With r2SCAN+U, we obtain for Ni5V2O8(OH)4 [C2/m] a volume of 9 Å³ per atom.
Calculations on CaMnInCl5 [C2/c] with r2SCAN+U+rVV10 yield a paramagnetic Curie temperature θp of -2.0 K.
Calculations on RhVO4 [Cmmm] with DFT-r2SCAN yield a nearest-neighbour V–O distance of 1.87 Å and a nearest-neighbour Rh–O distance of 1.97 Å.
With r2SCAN+rVV10, we obtain for Ca3Ag2Br8 [C2/m] an energy above hull (E_hull) of 22 meV/atom, a cohesive energy Ec of 3.61 eV/atom and a theoretical density of 4.09 g/cc.
With DFT-r2SCAN, we obtain for WFe3Pd12 [P4/mmm] a net magnetic moment μ of 0.0 μB per atom.
Calculations on La3Au4Si2 [C2/m] with DFT-r2SCAN yield a N(EF) with SOC of 0.31 per eV per atom.
With r2SCAN+U, we obtain for KFe2(HSeO3)(SeO3)3 [P2] a Se 4p electron count per atom (filled states) of 2.1, an occupied Se 4p band center relative to the valence band maximum of -4.89 eV, an O 2p electron count per atom (filled states) of 5.0 and an occupied O 2p band center relative to the valence band maximum of -2.88 eV.
Calculations on Ga2AlSb3 [I-4m2] with r2SCAN + SOC yield a SOC-induced split-off energy of the valence band of 0.69 eV, a magnitude of the valence-band spin splitting of 0.00 meV, a magnitude of the conduction-band spin splitting of 0.00 meV and a CB spin-splitting coefficient α of 0.13 eV Å.
Calculations on ordered NaBr0.25Cl0.75O3 [R3] with r2SCAN shifted to the HSE06 gap yield a refractive index at 589 nm (E ⊥ c) of 1.66 and a nc(589 nm) of 1.64.
Calculations on PaNF [R-3m] with DFT-r2SCAN yield a me* of 8.70 m_e.
Calculations on TaRh3 [R-3m] with DFT-r2SCAN yield a Ta 5d PDOS at EF (states/eV/Ta atom) of 0.24 and a Rh 4d PDOS at EF (states/eV/Rh atom) of 0.50.
With DFT-r2SCAN, we obtain for V4GaC2As [P-6m2] an EFG Vzz (Ga) of -12.8 ×10²¹ V/m², an electric field gradient asymmetry η at the gallium nucleus of 0.00, an absolute value of eQV_zz/h at the gallium nucleus of 53.1 MHz, a frequency of the uppermost Ga NQR line of 26.6 MHz, an EFG Vzz (C) of 0.17 ×10²¹ V/m² and an electric field gradient asymmetry η at the carbon nucleus of 0.00.
With r2SCAN+U shifted to the HSE06 gap, we obtain for CsW(PO4)2 [C2/m] a RI at 589 nm (vibration direction 25° from a) of 1.76, a refractive index at 589 nm at 7° to the c axis of 1.85 and a refractive index at 589 nm for light polarized at 25° to b of 1.88.
Calculations on C18H24N6NiS4 [C2] with DFT-HSE06 yield a calculated Eg of 2.8 eV.
With r2SCAN shifted to the HSE06 gap, we obtain for beta′-MoO3 [P21/c] a RI (λ = 589 nm, ⊥ ab plane) of 2.41, a real part of the refractive index for E ∥ b at 589 nm of 2.46 and an a-axis refractive index at 589 nm of 2.66. Experimentally, MoO3 (Pnma) has a refractive index of 2.3.
With DFT-r2SCAN, we obtain for Pd9ZnBi2 [P4/mmm] a product of resistivity and electron mean free path along the least favourable axis of 44.6 ×10⁻¹⁶ Ω m².
Calculations on CaHfBi2 [R3m] with r2SCAN+rVV10 yield an Im ε_inter at ħω = 3 eV of 13 and an Im ε_inter at ħω = 5 eV of 11.
With DFT-r2SCAN, we obtain for La3AuGe [P-1] a nearest-neighbour Au–Ge distance of 2.95 Å, a nearest-neighbour La–Au distance of 3.11 Å and a nearest-neighbour La–Ge distance of 3.16 Å.
Calculations on HfAsH [P-6m2] with DFT-r2SCAN yield an absolute value of eQV_zz/h at the arsenic nucleus of 14.3 MHz, a frequency of the uppermost As NQR line of 7.13 MHz, an EFG Vzz (H) of -0.64 ×10²¹ V/m², an electric field gradient asymmetry η at the hydrogen nucleus of 0.00, an absolute value of eQV_zz/h at the hydrogen nucleus of 0.044 MHz and a frequency of the uppermost H NQR line of 0.033 MHz.
With r2SCAN+rVV10, we obtain for β-ReCl4 [P2/c] a site-averaged Re spin moment (incl. induced contributions) of 2 μ_B.
Calculations on ScZr5 [P-62m] with DFT-r2SCAN yield a shear modulus of elasticity of 46.4 GPa, an E-modulus of 118 GPa, a ν of 0.28, a theoretical density of 5.89 g/cc, an incompressibility K of 88.1 GPa and a universal anisotropic index of 0.07.
With DFT-r2SCAN, we obtain for Cu3AuGe [Cmcm] an ωp of 6.34 eV, a vF,rms of 8.85 ×10⁵ m/s, a bulk resistivity × electron mean free path of 11.2 ×10⁻¹⁶ Ω m², a minimum plasma frequency of 6.00 eV, an ωp,max of 6.52 eV and a product of resistivity and electron mean free path along the most favourable axis of 10.6 ×10⁻¹⁶ Ω m².
Calculations on NbMnPd2 [P4/mmm] with DFT-r2SCAN yield a mean imaginary part of the interband dielectric function from 800 to 2500 nm of 26.
Calculations on K2AsOF5 [I4mm] with DFT-r2SCAN yield a me* of 0.84 m_e.